Task: estimate the r2SCAN meta-GGA result for BaPtAu$_{3}$ (space group P6$_{3}$/mmc).
Answer: nearest neighbours (Pt–Au) 2.72 Å and nearest neighbours (Ba–Au) 3.37 Å

Q: What does r2SCAN meta-GGA give for La6RhAu2 (space group P21/c)?
A: The nearest neighbours (La–Rh) is 2.79 Å and the nearest neighbours (La–Au) is 3.08 Å.

Q: What does r²SCAN+rVV10 give for Li$_{2}$MgUTe$_{4}$ (space group P2/m)?
A: The nearest neighbours (Li–Te) is 2.98 Å, the nearest neighbours (Mg–Te) is 2.98 Å and the nearest neighbours (U–Te) is 3.02 Å.

Task: estimate the r2SCAN meta-GGA result for FePdPt (space group C2/c).
Answer: nearest neighbours (Fe–Pt) 2.66 Å and nearest neighbours (Fe–Pd) 2.67 Å

Task: estimate the r²SCAN+rVV10 result for Rb$_{2}$VSe$_{2}$S (space group C2/m).
Answer: nearest neighbours (V–S) 2.23 Å, nearest neighbours (V–Se) 2.27 Å and nearest neighbours (Rb–Se) 3.37 Å

Task: estimate the r2SCAN meta-GGA result for CdP$_{6}$N$_{12}$H$_{4}$ (space group Cmce).
Answer: nearest neighbours (N–H) 1.02 Å, nearest neighbours (P–N) 1.59 Å and nearest neighbours (Cd–N) 2.38 Å

Task: estimate the r²SCAN+U+rVV10 result for FeBrCl2 (space group Imma).
Answer: nearest neighbours (Fe–Br) 2.30 Å and nearest neighbours (Fe–Cl) 2.38 Å

Task: estimate the r2SCAN meta-GGA result for YAuGa$_{3}$ (space group I4mm).
Answer: nearest neighbours (Au–Ga) 2.46 Å and nearest neighbours (Y–Ga) 3.12 Å

Q: What does r2SCAN meta-GGA give for Pt$_{2}$TaAl (space group P4/mmm)?
A: The nearest neighbours (Pt–Al) is 2.62 Å and the nearest neighbours (Pt–Ta) is 2.86 Å.

Task: estimate the r²SCAN+U result for CsFePO$_{4}$·6H$_{2}$O (space group Imm2).
Answer: nearest neighbours (H–O) 0.99 Å, nearest neighbours (P–O) 1.55 Å, nearest neighbours (Fe–O) 2.10 Å and nearest neighbours (Cs–O) 3.33 Å

Q: What does r2SCAN meta-GGA give for L21 Ni$_{2}$TiGa?
A: The nearest neighbours (Ni–Ga) is 2.53 Å and the nearest neighbours (Ni–Ti) is 2.53 Å.

Q: What does r2SCAN meta-GGA give for Cu$_{4}$AlS$_{4}$ (space group I-42m)?
A: The nearest neighbours (Al–S) is 2.30 Å and the nearest neighbours (Cu–S) is 2.31 Å.

Task: estimate the r²SCAN+rVV10 result for C$_{7}$H$_{6}$AuCl$_{3}$N$_{2}$ (space group Cc).
Answer: nearest neighbours (N–H) 1.03 Å, nearest neighbours (C–H) 1.08 Å, nearest neighbours (C–N) 1.16 Å, nearest neighbours (C–C) 1.38 Å, nearest neighbours (Au–N) 2.09 Å and nearest neighbours (Au–Cl) 2.29 Å

Q: What does r²SCAN+rVV10 give for Tl2Rh2USe6 (space group C2/m)?
A: The nearest neighbours (Rh–Se) is 2.52 Å, the nearest neighbours (U–Se) is 2.79 Å and the nearest neighbours (Tl–Se) is 3.23 Å.

Q: What does r²SCAN+rVV10 give for C$_{6}$H$_{14}$Cl$_{2}$MnN$_{2}$O$_{4}$ (space group P2$_{1}$)?
A: The nearest neighbours (H–O) is 0.98 Å, the nearest neighbours (N–H) is 1.02 Å, the nearest neighbours (H–C) is 1.09 Å, the nearest neighbours (C–O) is 1.24 Å, the nearest neighbours (H–Cl) is 2.09 Å and the nearest neighbours (Mn–O) is 2.16 Å.

Task: estimate the r2SCAN meta-GGA result for Ba$_{12}$Au$_{6}$Bi (space group Im-3).
Answer: nearest neighbours (Au–Au) 2.95 Å, nearest neighbours (Ba–Au) 3.20 Å and nearest neighbours (Ba–Bi) 4.11 Å

Task: estimate the r²SCAN+rVV10 result for RbPuAu$_{2}$Sb$_{2}$ (space group P-3m1).
Answer: nearest neighbours (Au–Sb) 2.70 Å, nearest neighbours (Pu–Au) 3.19 Å and nearest neighbours (Rb–Sb) 3.73 Å

Q: What does r2SCAN meta-GGA give for VPt$_{6}$Al (space group P4/mmm)?
A: The nearest neighbours (Pt–Pt) is 2.74 Å, the nearest neighbours (V–Pt) is 2.74 Å and the nearest neighbours (Pt–Al) is 2.75 Å.

Task: estimate the r2SCAN meta-GGA result for Ca$_{5}$Au$_{6}$Ga$_{4}$ (space group Cm).
Answer: nearest neighbours (Au–Ga) 2.56 Å, nearest neighbours (Ca–Au) 3.06 Å and nearest neighbours (Ca–Ga) 3.09 Å

Q: What does r2SCAN meta-GGA give for LiThNS (space group P4/nmm)?
A: The nearest neighbours (Th–N) is 2.33 Å and the nearest neighbours (Li–S) is 2.45 Å.

Task: estimate the r2SCAN meta-GGA result for LiScNiSn (space group F-43m).
Answer: nearest neighbours (Li–Sc) 2.72 Å, nearest neighbours (Li–Sn) 2.72 Å and nearest neighbours (Sc–Ni) 2.72 Å

Q: What does r2SCAN meta-GGA give for BaAuSn2 (space group C2/c)?
A: The nearest neighbours (Au–Sn) is 2.75 Å and the nearest neighbours (Ba–Au) is 3.45 Å.

Task: estimate the r²SCAN+rVV10 result for ordered In$_{0.5}$Ga$_{0.5}$Br (space group P2$_{1}$/m).
Answer: nearest neighbours (Ga–Br) 2.74 Å and nearest neighbours (In–Br) 3.04 Å

Task: estimate the r2SCAN meta-GGA result for Y$_{2}$Co$_{2}$Al (space group Cmmm).
Answer: nearest neighbours (Co–Co) 2.22 Å, nearest neighbours (Co–Al) 2.75 Å and nearest neighbours (Y–Co) 2.91 Å

Q: What does r²SCAN+rVV10 give for SrCuPuSe3 (space group Cmcm)?
A: The nearest neighbours (Cu–Se) is 2.44 Å, the nearest neighbours (Pu–Se) is 2.89 Å and the nearest neighbours (Sr–Se) is 3.10 Å.

Task: estimate the r2SCAN meta-GGA result for half-Heusler HfPtGe (space group F-43m).
Answer: nearest neighbours (Hf–Pt) 2.66 Å and nearest neighbours (Pt–Ge) 2.66 Å

Task: estimate the r2SCAN meta-GGA result for MnCu$_{4}$Zn$_{5}$ (space group P4/mmm).
Answer: nearest neighbours (Cu–Zn) 2.53 Å and nearest neighbours (Mn–Zn) 2.69 Å

Q: What does r2SCAN meta-GGA give for Ta5P3 (space group Pnma)?
A: The nearest neighbours (Ta–P) is 2.42 Å.

Q: What does r2SCAN meta-GGA give for Cu3Ga (space group Pm-3m)?
A: The nearest neighbours (Cu–Cu) is 2.58 Å and the nearest neighbours (Cu–Ga) is 2.58 Å.

Task: estimate the r2SCAN meta-GGA result for Mg$_{3}$Ga$_{8}$ (space group C2/m).
Answer: nearest neighbours (Ga–Ga) 2.50 Å and nearest neighbours (Mg–Ga) 2.74 Å

Q: What does r²SCAN+rVV10 give for C$_{9}$H$_{15}$N$_{3}$O$_{6}$S (space group P-1)?
A: The nearest neighbours (C–S) is 1.73 Å.

Q: What does r²SCAN+rVV10 give for Cs2RbPaS4 (space group P2/m)?
A: The nearest neighbours (Pa–S) is 2.54 Å, the nearest neighbours (Rb–S) is 3.21 Å and the nearest neighbours (Cs–S) is 3.35 Å.